Calculated properties

- TiSc$_{3}$N$_{4}$ (#221): SevenNet-0 (machine-learned potential) incompressibility 207 GPa
- Te (#152), (0001) slab, t$_{film}$ = 11.9 Å: DFT-PBEsol (remark: doubtful) specific surface energy 0.33 J/m^2
- MoW$_{2}$Ge$_{2}$Si$_{4}$ (#8), Ga replacing Ge (GaGe) (next to 1 Mo, 5 Si and 4 W), substituted fraction x = 1/6: DFT-PBE substitutional energy -0.15 eV
- KH$_{2}$PO$_{3}$S (#8), neutral vacant O site (VO) (next to 1 H), cell size N$_{atoms}$ = 32: DFT-r2SCAN average outward displacement of the defect's nearest neighbors -0.970 Å, maximum host-atom displacement Δr$_{max}$ 0.995 Å
- ZnMg$_{4}$O$_{5}$ (#12), (100) slab, t$_{film}$ = 8.6 Å: MACE-MPA-0 (machine-learned potential) specific surface energy 2.62 J/m^2
- ZnCd$_{2}$S$_{3}$ (#5), (100) slab, t$_{film}$ = 6.0 Å: DFT-PBEsol computed min. direct gap 1.923 eV
- Mo$_{2}$W$_{2}$TaN$_{5}$ (#156), O replacing N (ON) (next to 3 Mo and 3 W), substituted fraction x = 1/20: DFT-PBE DOS within ~0.4 eV of E$_{F}$ 0.459 states/eV per atom
- FeMnO$_{3}$ (#161): LAK (remark: not the ground state) computed energy band gap 0.00 eV
- La$_{4}$Sb$_{3}$ (#220), neutral interstitial B atom (B$_{\mathrm{i}}$), 28-atom supercell, La-rich conditions: WC (remark: doubtful: it includes the strain energy of another functional's geometry) formation energy E$_{f}$ 1.53 eV
- 3R-MoSSe, free-standing 2D crystal, 1-layer: DFT (LDA) (remark: doubtful) VBM depth below vacuum 5.69 eV
- ZnCdS$_{2}$ (#156), (11-20) slab, t$_{film}$ = 5.9 Å: PBE0@PBE computed energy band gap 4.09 eV
- ε-FeSi-type NiSi: r2SCAN+rVV10 (remark: doubtful: it includes the strain energy of another functional's geometry) enthalpy of formation -0.39 eV per atom; vs experiment: NiSi (Pnma): formation enthalpy = -89.6 kJ/mol (298 K)
- Pb2SnS2Se (P3m1): DFT-r2SCAN (remark: doubtful: it includes the strain energy of another functional's geometry) enthalpy of formation -0.60 eV per atom
- Cu (Fm-3m): DFT-PBE DOS within ~0.4 eV of E$_{F}$ 0.271 states/eV per atom
- MoFePt2 (P4/mmm): EAM (force field) lowest zone-center optical phonon frequency (negative if imaginary) 69.65 1/cm
- SnTiSeS$_{3}$, free-standing 2D crystal: DFT-HSE06 (remark: doubtful: the step to a band edge, which was taken from another method's bands, may not hold here) computed energy band gap 0.00 eV
- TiNbSi4 (F222), (110) surface, 8.3 Å film: DFT-PBEsol specific surface energy 2.66 J/m^2
- WMoO4 (Cm): PBE+D3(BJ) (remark: without LO-TO splitting) highest phonon wavenumber at q = 0 (without LO–TO splitting) 711 1/cm
- Ta3HfTi4Si8 (Pmm2): DFT-r2SCAN (remark: doubtful: it includes the strain energy of another functional's geometry) enthalpy of formation -0.39 eV per atom
- IrWO$_{4}$ (#65): PET-OMat-S (machine-learned potential) (remark: doubtful: it relaxed to a cell whose proportions differ from the given one's by over 8%; without LO-TO splitting) highest phonon wavenumber at q = 0 (without LO–TO splitting) 758 1/cm
- Mo$_{2}$AlKO$_{8}$ (#164), (10-10) slab, t$_{film}$ = 9.7 Å: DFT-PBEsol (remark: doubtful: it includes the strain energy of another functional's geometry) specific surface energy 2.06 J/m^2
- Hf3SSe5 (Cm), neutral Se vacancy (site 2 of 5), 27-atom cell: optB88-vdW computed largest energy gap near the Fermi level 0.892 eV, computed E$_{LUMO}$ − E$_{HOMO}$ 0.000 eV
- SnSiO$_{4}$ (#113), (100) slab, t$_{film}$ = 6.8 Å: HSE06@PBE electron affinity 5.35 eV
- HfSi$_{2}$ (#70), (100) slab, t$_{film}$ = 6.3 Å: DFT-PBE vacuum work function 3.82 eV; vs experiment: HfSi2 (Cmcm): work function = 4.51 eV (298 K)
- MoW$_{2}$TeS$_{3}$Se$_{2}$, free-standing 2D crystal: DFT-r2SCAN CBM effective mass 0.44 m_e
- FeLaSi (#129), Co replacing Fe (CoFe), substituted fraction x = 1/8: DFT-PBE a-axis length 4.075 Å, c 7.261 Å, average distance from the impurity site to the 4 nearest atoms 2.338 Å, atomic volume change ΔΩ/Ω$_{0}$ 0.001 %
- Bi4Sb4Se5STe6 (Pm): PBE+D3(BJ) S–neighbour distance averaged over the 3 closest atoms 2.770 Å, Se–neighbour distance averaged over the 3 closest atoms 2.990 Å
- SnGe3S5Se3, sheet: DFT-PBEsol mixing energy relative to isostructural Sn$_{4}$S$_{5}$Se$_{3}$ and Ge$_{4}$S$_{5}$Se$_{3}$ sheets 14.87 meV/atom
- SnC (#156), B replacing C (BC) (site 1 of 3), substituted fraction x = 1/12: DFT-PBE a-axis length 3.595 Å, c 9.149 Å, mean shortest interatomic distance from the doping site 1.584 Å, atomic volume change ΔΩ/Ω$_{0}$ 0.930 %
- ordered Mg0.5Cd0.5Cl2 (C2/m): PBEsol+D3(BJ) hole conductivity effective mass (directional harmonic mean) 1.439 m_e
- In2SeS (Cm), sheet, 1 layer: PBEsol+D3(BJ) (remark: doubtful) VBM depth below vacuum 6.09 eV
- AlIn$_{2}$As$_{3}$ (#119), (100) slab, t$_{film}$ = 4.2 Å: DFT-r2SCAN specific surface energy 0.54 J/m^2